First-principles data

TASK gives HgWO4 (space group C2/c) a computed Eg (direct) of 3.486 eV.